Calculated properties

* TiTaNbC₃ (P3̄m1): HSE06 hybrid DFT (remark: without LO-TO splitting) top zone-centre optical mode 730 1/cm
* BeZn₂S₃ (P3m1), under an applied pressure of 1 GPa: PBEsol+U+D3(BJ)-ATM (remark: without LO-TO splitting) top zone-centre optical mode 608 1/cm
* ordered CdGeP₁.₅Sb₀.₅ (C2): r2SCAN meta-GGA (remark: without LO-TO splitting) top zone-centre optical mode 364 1/cm
* Mg2AsP7 (P1), -1% biaxial strain in the (001) plane: DFT (PBEsol) (remark: without LO-TO splitting) top zone-centre optical mode 474 1/cm
* Ni₃Ge (P6₃/mmc): PET-OMat-S (machine-learned potential) (remark: without LO-TO splitting) top zone-centre optical mode 292 1/cm
* Co2VSi3 (P-4m2): PET-OMat-S (machine-learned potential) (remark: without LO-TO splitting) top zone-centre optical mode 378 1/cm
* AuIn₃ (Pmm2): DFT (PBEsol) (remark: without LO-TO splitting) top zone-centre optical mode 131 1/cm
* MgHgZnCdTe4 (Cm), -1% biaxial strain in the (010) plane: DFT (PBEsol) (remark: without LO-TO splitting) top zone-centre optical mode 257 1/cm
* wurtzite CdSe (P63mc), +2% biaxial strain in the (10-10) plane, other dimensions held: r2SCAN meta-GGA (remark: without LO-TO splitting) top zone-centre optical mode 171 1/cm
* CuGa2S4 (I-4): MACE-MPA-0 (machine-learned potential) (remark: without LO-TO splitting) top zone-centre optical mode 310 1/cm
* Ag₃Al (Imm2): PET-OMat-S (machine-learned potential) (remark: without LO-TO splitting) top zone-centre optical mode 223 1/cm
* Sr3In2SnGe (Imm2), on the lattice of Sr3Al2SnGe: SevenNet-l3i5 (machine-learned potential) (remark: without LO-TO splitting) top zone-centre optical mode 188 1/cm